Calculated properties

| compound | space group | system | functional | remark | result |
|---|---|---|---|---|---|
| α-aluminum(III) oxide | - | Be dopant on an Al site (Be$_{Al}$), charge +2, spin 3/2, about C3 symmetry, nucleus: Al with 6 O at 1.83 to 2.00 Å, 2.0 Å from the atom with the most spin | r2SCAN on HSE06 geometries | the isotropic part lacks core polarization | isotropic ²⁷Al hyperfine coupling a -11.9 MHz; axial ²⁷Al hyperfine coupling b (A∥ = a + 2b) -0.04 MHz |
| transfer of one hydrogen atom from HCOOH* to the surface, leaving HCOO*, on Mo(321) initially covered with 2.4 Cp rings/nm² | - | A = 1.67 nm² | harmonic transition-state theory on r2SCAN+rVV10//rev-vdW-DF2 | the same calculation in rev-vdW-DF2 missed its lab check on clean surfaces' barriers; the layer has a lower arrangement that the search missed; any barrier to entering the layer is left out | log10 of the reaction probability per collision from the gas (300 °C, if the layer doesn't block it) 0.0 |
| cobalt disilicide | Fm-3m | Rh diffusion by exchange with a vacancy, on the Co sublattice, in a pair with one Co vacancy | optB86b-vdW on r2SCAN geometries | the same calculation in r2SCAN missed its lab check; an upper bound | activation energy of diffusion at a fixed vacancy concentration 2.28 eV |
| amorphous In-Ga-Zn oxide (In:Ga:Zn = 2:1:3) | - | O atom (bonded to 2 In and 2 Zn; 3.07 Å from the defect) at interstitial H (charge -1; as a hydroxyl; nearest metals In at 2.5 Å, In at 2.5 Å, Zn at 2.9 Å, In at 2.9 Å and Zn at 3.0 Å) | r²SCAN | such values missed their lab check; a learned potential made the glass; metals trap two of the electrons, and in HSE06 such forms are almost never as stable as charge +1; includes a lasting rearrangement of the glass | quadrupole coupling C_Q of ¹⁷O -2.55 MHz; field-gradient asymmetry η 0.16 |
| OsAl | Pm-3m | Si diffusion by exchange with a vacancy, starting from Si_Os + V_Os, lowest-energy pair with Si moved to the Al site | optB86b-vdW on r2SCAN geometries | not checked against measurements; an upper bound; activation energies built on it missed their lab check | migration barrier (in all three dimensions) 2.47 eV; top of the highest hop in which the guest moves (above the lowest guest-vacancy pair) 1.52 eV |
| an As dangling bond (backed by one As, one Ga and one In) with added S near the interface of Al2O3 on As-terminated In0.5Ga0.5As(001) | - | 0.9 Å into the In0.5Ga0.5As from interface 1, the upper As-terminated (001) face of In0.5Ga0.5As against Al2O3 | HSE06 | one site in one model; the passivant also bonds to other atoms | net spin moment (charge state -1) 0.00 μB; length of the S atom's shortest bond, to As (charge state -1) 2.270 Å; intrinsic atomic orbital (IAO) charge of the S atom (charge state -1) -0.30 e |
| gaseous Rh(allyl) | - | name: (allyl)rhodium | G0W0@ωB97X-D3(BJ)//ωB97X-D3(BJ) | not checked against measurements | binding energy of occupied level 13 (counted from the highest, with levels of like energy grouped) 24.8 eV |
| zinc-blende Al$_{0.67}$Sc$_{0.33}$N co-doped with 8.33% Hf on the cation sublattice and 8.33% C on the anion sublattice | - | fully relaxed Al$_{28}$Sc$_{16}$Hf$_4$C$_4$N$_{44}$ supercell, one special quasi-random structure | PBEsol | not checked against measurements | lattice constant a 4.591 Å |
| iridium monosilicide | Pnma | Li interstitial migration, b is the shortest and c the longest lattice vector | RPBE on r2SCAN geometries | not checked against measurements | migration barrier (along [010]) 1.37 eV; migration barrier (within the (100) plane) 1.50 eV; migration barrier (in all three dimensions) 2.05 eV; solution energy at the highest saddle (against bulk Li) 1.87 eV |
| niobium monophosphide | I4$_1$md | unsupported (100) film with a thickness of 1.84 nm, made, 11-atomic-layer-thick film | RPBE on rescaled r2SCAN geometries | functionals differ widely on its moments; another spin state competes | density of states at the Fermi level 0.242 states/(eV atom) |
| Al(111) (clean surface) | - | O atom (in C5H7O2; bonded to C, and to Al of the surface; one of 2 alike) of the adsorbed product of the step Cu(acac)2 → Cu(acac)* + acac*, surface coverage 0.91 nm⁻² | r2SCAN+rVV10 | the product may have lower forms | bond length O-C 1.28 Å; bond length O-Al (to the surface) 1.83 Å; height above the adsorbate-free surface's top heavy atom 2.1 Å |
| In-Zn-O in the amorphous phase (In:Zn at. ratio 1:5) | - | O atom (of a hydroxyl; neighbours Zn at 2.03 Å (which has 4 O), In at 2.24 Å (6 O), In at 2.26 Å (5 O); H at 1.011 Å; 1.01 Å from the defect) at interstitial H (charge +1; as a hydroxyl; nearest metals Zn at 2.3 Å, Zn at 2.4 Å, In at 2.5 Å, In at 2.7 Å and Zn at 2.9 Å), spectral broadening 1 eV, measured ZnO peak used as the energy calibration standard | r2SCAN with half a core hole | not checked against measurements; a learned potential made the glass | peak cross-section of the O K-edge absorption (1st of 2 peaks) 0.63 Mb; peak cross-section of the O K-edge absorption (2nd of 2 peaks) 1.57 Mb |
| MoCl$_5$* on N(CH$_3$)$_2$-precovered Si-terminated t-MoSi$_2$(112) (3.2 N(CH$_3$)$_2$ per nm²) | - | A = 1.24 nm² | rev-vdW-DF2 | this method missed its lab check on clean surfaces | adsorption energy (negative if bound) -2.42 eV |
| reaction Al(CH$_3$)$_2$ClF* → Al(CH$_3$)ClF* + CH$_3$* on Al-terminated D0₂₃-ZrAl$_3$(110) | - | - | rev-vdW-DF2 | this method puts whole depositions too far uphill | reaction energy (each species adsorbed separately) -0.20 eV |
| the aqueous oxidation of the Si-Si bond of SiHF2-SiH3 (a cluster model of silicon) by H2SO5 | - | 3 further explicit waters, etchant at 1 mol/L, its parts already together, multistep oxidation | ωB97M-V/SMD//B3LYP-D4 | this method missed its lab check | electronic energy of the reactant complex relative to the separated reactants -26.0 kJ/mol; electronic energy of the first transition state relative to the separated reactants (Si-O forms and H transfer) -1.2 kJ/mol; electronic energy of the intermediate relative to the separated reactants (adduct) -2.0 kJ/mol; electronic energy of the second transition state relative to the separated reactants (Si-O forms, Si-Si breaks, O-O breaks and H transfer) 13.3 kJ/mol; electronic energy of the product complex relative to the separated reactants -586.8 kJ/mol |
| α-quartz SiO$_2$(0001) with 9.7 geminal silanols per nm² after 9.7 OH per nm² were exchanged for Cl | - | one impact of a neutral 50 eV Ar atom, θ = 0°, impact point 0.1 Å from the uppermost Si atom, impact parameter 1.31 Å to an Cl at +1.5 Å and 0.10 Å to an Si at 0 Å relative to the top, T$_s$ = 0 K | r2SCAN molecular dynamics | not checked against measurements; one trajectory, not a mean | rotational and vibrational kinetic energy of the Cl2 ejected from the front (as it comes clear) 1.57 eV |
| gaseous MnO3 | - | name: manganese trioxide | binary-encounter-Bethe (BEB) theory on G0W0 levels//ωB97X-D3(BJ) | not checked against measurements | electron-impact ionization rate coefficient (Maxwellian electrons, kT = 2 eV) 5.8e-17 m³/s; electron-impact ionization rate coefficient (Maxwellian electrons, kT = 3 eV) 7.1e-16 m³/s; electron-impact ionization rate coefficient (Maxwellian electrons, kT = 5 eV) 6.2e-15 m³/s; electron-impact ionization rate coefficient (Maxwellian electrons, kT = 10 eV) 4e-14 m³/s |
| water-mediated cleavage of the Si-O bond of Si(CH$_2$CH$_2$CF$_3$)(OH)$_2$-OSiH$_3$ in the aqueous phase (cluster stand-in for a low-k film or silane monolayer) | - | neat H₂O, associative path, 3 added explicit H₂O | ωB97M-V/C-PCM//B3LYP-D4 | this method missed its lab check | Gibbs energy barrier at 25 °C (largest rise from the reactants or any minimum reached first) 109.3 kJ/mol; log10 of the Eyring rate per bond in s⁻¹ (25 °C, in pure water) -6.3 |
| reaction SiH3CH3* → SiH2CH3* + H* on Si-terminated PtSi(011) (axes b < a < c) precovered with 3.8 CH3 per nm² | - | A = 1.58 nm² | optB88-vdW//rev-vdW-DF2 | the same calculation in rev-vdW-DF2 missed its lab check on clean surfaces' barriers; it binds differently on the clean surface | energy of the transition state less that on the clean surface, both relative to the gas 0.14 eV |
| the aqueous cleavage of the Zn-O bond of Zn(OH)(H2O)2-OZn(OH)(H2O)2 (a cluster model of an oxide of In, Ga, Zn or Sn, such as IGZO or ITO) by HCl | - | 3 further explicit waters, etchant at 1 mol/L, its parts already together, a path on which the metal first binds the new group | LC-ωPBE-D3(BJ)/SMD//B3LYP-D4 | this method missed its lab check; includes the metal's uptake of water; the metal may hold too few waters; forms with a further bridge, which can be much lower, were left out | Gibbs energy of the reactant complex relative to the separated reactants (25 °C) -56.2 kJ/mol; Gibbs energy of the second transition state relative to the separated reactants (Zn-O breaks, 25 °C) -42.7 kJ/mol |
| dissociation of adsorbed Zn(C$_2$H$_5$)(dmap) into adsorbed Zn(C$_2$H$_5$) and adsorbed dmap on Ni(111) | - | dmap: 1-dimethylamino-2-propoxide | harmonic transition-state theory on RPBE//rev-vdW-DF2 | - | log10 of the forward rate constant in s⁻¹ (200 °C) 12.3; log10 of the forward rate constant in s⁻¹ (300 °C) 12.4; log10 of the forward rate constant in s⁻¹ (400 °C) 12.5; log10 of the backward rate constant in s⁻¹ (300 °C, per site at unit coverages) 8.7; log10 of the reaction probability per collision from the gas (300 °C) -4.3 |
| dissociation of AlI$_3$* into AlI$_2$* and I* on the Al-terminated Al$_3$Ti(110) surface precovered with 17.1 Al atoms/nm² | - | A = 1.4 nm² | rev-vdW-DF2 | this method missed its lab check on clean surfaces' barriers; the surface itself rearranges; the top lies below the separated reactants or products | activation barrier from the adsorbed reactant -0.02 eV |
| monoclinic hafnium(IV) oxide | P2$_1$/c | interstitial Cu atom (Cu$_{i}$), BTE-RTA, T = 300 K, q = +1, n$_{def}$ = 1e20 cm⁻³, carrier-phonon scattering not included | HSE06 (partly with r2SCAN force constants) + T-matrix and Boltzmann transport | the same calculation in r2SCAN missed its lab check on dopants that give free carriers; the defect's scattering is probably a little low; the host's anharmonic force constants fit less well than usual; rough, as an atom is too loosely held to be harmonic | phonon frequency (below which 50% of the heat is carried) 2.3 THz; phonon mean free path (below which 50% of the heat is carried) 38 nm |
| tantalum(IV) carbide | Fm-3m | Rh diffusion by exchange with a vacancy, on the Ta sublattice, in a pair with one Ta vacancy | RPBE on r2SCAN geometries | not checked against measurements | solute-vacancy binding energy (positive if they attract) 0.33 eV |
| Mg at the Mo/TaN coincidence phase boundary, (110) plane of Mo against the N-terminated (0001) plane of WC-type TaN | - | area per solute 1.05 nm², supercell with 15:14 surface cells, rotation angle 0.4°, in-plane strains in TaN of 1.4% and -0.7% | r²SCAN | this method missed its lab check; an idealized interface, with no sites tried inside the TaN; the fracture surfaces are metastable | Rice-Wang change in the work of separation per solute atom (negative if embrittling) (solute on the Mo fracture surface) -0.65 eV; change in the work of separation per area (solute on the Mo fracture surface) -0.10 J/m² |
| AlAs | F-43m | recoiling Al atom, bonded to 4 As, 144-atom cell at 0 K, kicked along [-1 0.15 0.55], 46° from pointing at a bonded neighbour, on a line that passes 1.1 Å from the As atom 4.6 Å ahead, one trajectory after a recoil of 29.7 eV | RPBE on r2SCAN geometries | not checked against measurements | energy stored in the relaxed damage 10.40 eV |
| near-interface H-decorated P_Si defect in the polar-face SiO$_2$/4H-SiC stack | - | in the 4H-SiC, 5.8 Å away from interface 1 with SiO$_2$, Si face (0001) | HISS | one site in one model; a metastable level in HSE06; the passivant doesn't stay bonded at the defect; the same calculation in HSE06 missed its lab check | transition level above valence band of 4H-SiC (+2/+1) 2.38 eV; transition level above valence band of 4H-SiC (+1/0) 1.06 eV |
| the reaction Al(acac)Cl* → Al(acac)* + Cl* on Al-terminated Ni2Al3(10-11) | - | acac: acetylacetonate | harmonic transition-state theory on optB88-vdW//rev-vdW-DF2 | the same calculation in rev-vdW-DF2 missed its lab check on barriers; the saddle has no imaginary mode on a rigid slab | log10 of the forward rate constant in s⁻¹ (200 °C) 5.6; log10 of the forward rate constant in s⁻¹ (300 °C) 6.8; log10 of the forward rate constant in s⁻¹ (400 °C) 7.6; log10 of the backward rate constant in s⁻¹ (300 °C, per site at unit coverages) 8.3 |
| gaseous S(NMe2)2 | - | name: bis(dimethylamido)sulfur | binary-encounter-Bethe (BEB) theory on Hartree-Fock orbitals with an ωB97M-V threshold | not checked against measurements | total electron-impact ionization cross section at 70 eV 18.7 Å²; total electron-impact ionization cross section at 100 eV 18.3 Å²; total electron-impact ionization cross section at 200 eV 14.5 Å²; total electron-impact ionization cross section at 500 eV 8.48 Å²; total electron-impact ionization cross section at 1000 eV 5.13 Å² |
| MgZnO2 (Pmc21) with Sn on 6.25% of the Mg sites (1.3×10²¹ cm⁻³) | - | ordered alloy, periodic array of neutral dopants, at the undoped r2SCAN lattice, no spin-orbit coupling | LAK on r2SCAN geometries | not checked against measurements | theoretical mean energy of the lowest impurity band in the gap (above the valence band edge) 0.09 eV; theoretical bottom of the lowest impurity band in the gap (above the valence band edge) 0.05 eV; theoretical top of the lowest impurity band in the gap (above the valence band edge) 0.13 eV; filling of the lowest impurity band in the gap 100 %; share on Sn of the lowest impurity band in the gap 0.0 %; share on Sn's neighbors of the lowest impurity band in the gap 20 % |
| monolayer TiOCl$_2$ (NbOI$_2$ type) | - | optimized from a polar starting geometry | r²SCAN | not checked against measurements; another form is lower than the polar one | lattice constant along the metal-oxygen chain axis 3.764 Å; lattice constant along the halogen-bridged axis 6.975 Å; thickness between its outer atomic planes 3.35 Å; metal dimerization (long minus short metal-metal distance across the halogen bridges) 0.000 Å; in-plane 2D polarization 222 pC/m; effective charge of a metal atom over its polar displacement 9.0 e |
| HfZrO4 | Pc | La on Zr's site next to a vacancy of O, on the O site with 1 Hf + 2 Zr neighbours at a mean 2.11 Å, net spin 0 μB at charge -1 and 1 μB at charge -2 | r²SCAN | one charge is never the lowest (negative U); such energies were too low in their lab check | vertical photoionization energy (electron release from charge -2) 0.86 eV |